Computed values

Q: What does r²SCAN+U give for rhombohedral NiTi2(PO4)3 in R-3c (remark: the magnetic order is undecided)?
A: The largest local moment is 1.77 Bohr magnetons, the saturation magnetisation μ_0M_s is 0.16 T and the ferromagnetic stabilization energy relative to the lowest competing magnetic order is 0.0 meV per magnetic atom.

Task: estimate the r²SCAN+U result for cubic TiV2O4 in Fd-3m.
Answer: largest local moment 2.13 Bohr magnetons, saturation magnetisation μ_0M_s 0.00 T and ferromagnetic stabilization energy relative to the lowest competing magnetic order -210 meV per magnetic atom

Task: estimate the r²SCAN result for orthorhombic ReAl2 in Fddd (remark: the magnetic order is undecided).
Answer: largest local moment 0.40 Bohr magnetons, saturation magnetisation μ_0M_s 0.14 T, unsigned degree of spin polarisation at E_F 25 % and ferromagnetic stabilization energy relative to the lowest competing magnetic order 5 meV per magnetic atom

Task: estimate the r²SCAN+U result for orthorhombic Ni11NbO8(BO3)4 in Pmc2_1 (remark: the magnetic order is undecided).
Answer: largest local moment 1.69 Bohr magnetons, saturation magnetisation μ_0M_s 0.03 T and ferromagnetic stabilization energy relative to the lowest competing magnetic order -14 meV per magnetic atom

Q: What does r²SCAN give for ZrCuSiAs-type LaMnAsO in P4/nmm?
A: The largest local moment is 3.91 Bohr magnetons, the saturation magnetisation μ_0M_s is 0.00 T and the ferromagnetic stabilization energy relative to the lowest competing magnetic order is -475 meV per magnetic atom.
As measured, it has an ordered moment of 3.34 μB (ZrCuSiAs type, for Mn, neutron scattering).

Q: What does r²SCAN give for Th3NpN6 in R-3 (remark: the magnetic order is undecided)?
A: The largest local moment is 1.19 Bohr magnetons, the saturation magnetisation μ_0M_s is 0.00 T and the ferromagnetic stabilization energy relative to the lowest competing magnetic order is -2 meV per magnetic atom.

Task: estimate the r²SCAN result for Ti3InB in Pm-3m.
Answer: largest local moment 0.20 Bohr magnetons, saturation magnetisation μ_0M_s 0.00 T, unsigned degree of spin polarisation at E_F 0.00 % and ferromagnetic stabilization energy relative to the lowest competing magnetic order -7 meV per magnetic atom

Q: What does r²SCAN give for triclinic Li3Nb4VO12 in P1 (remark: the magnetic order is undecided)?
A: The largest local moment is 1.84 Bohr magnetons, the saturation magnetisation μ_0M_s is 0.11 T, the unsigned degree of spin polarisation at E_F is 83 % and the ferromagnetic stabilization energy relative to the lowest competing magnetic order is 7 meV per magnetic atom.

Q: What does r²SCAN+rVV10 give for cubic Gd3InO6 in Ia-3?
A: The largest local moment is 6.84 Bohr magnetons, the saturation magnetisation μ_0M_s is 0.00 T and the ferromagnetic stabilization energy relative to the lowest competing magnetic order is -5 meV per magnetic atom.

Task: estimate the r²SCAN result for Fe11Co5 in Pm-3m.
Answer: largest local moment 2.91 Bohr magnetons, saturation magnetisation μ_0M_s 2.45 T, unsigned degree of spin polarisation at E_F 38 % and ferromagnetic stabilization energy relative to the lowest competing magnetic order 109 meV per magnetic atom

Q: What does r²SCAN+U give for NbVO4 in P21/c?
A: The largest local moment is 1.46 Bohr magnetons and the saturation magnetisation μ_0M_s is 0.00 T.

Task: estimate the r²SCAN result for Zr2Co6C in Fm-3m.
Answer: largest local moment 0.51 Bohr magnetons, saturation magnetisation μ_0M_s 0.22 T, unsigned degree of spin polarisation at E_F 80 % and ferromagnetic stabilization energy relative to the lowest competing magnetic order 7 meV per magnetic atom

Q: What does r²SCAN give for cubic Ca5Ir6O18 in Im-3?
A: The largest local moment is 0.54 Bohr magnetons, the saturation magnetisation μ_0M_s is 0.06 T, the unsigned degree of spin polarisation at E_F is 63 % and the ferromagnetic stabilization energy relative to the lowest competing magnetic order is -24 meV per magnetic atom.

Q: What does r²SCAN give for cubic Li3ScMg4 in Im-3m?
A: The largest local moment is 0.39 Bohr magnetons, the saturation magnetisation μ_0M_s is 0.06 T and the unsigned degree of spin polarisation at E_F is 17 %.

Task: estimate the r²SCAN result for monoclinic Pd2CrSe4 in C2/m.
Answer: largest local moment 2.86 Bohr magnetons, saturation magnetisation μ_0M_s 0.00 T, unsigned degree of spin polarisation at E_F 0.00 % and ferromagnetic stabilization energy relative to the lowest competing magnetic order -6 meV per magnetic atom

Task: estimate the r²SCAN result for Fe2Co5Si in Pbam.
Answer: largest local moment 2.97 Bohr magnetons, saturation magnetisation μ_0M_s 1.75 T, unsigned degree of spin polarisation at E_F 36 % and ferromagnetic stabilization energy relative to the lowest competing magnetic order 114 meV per magnetic atom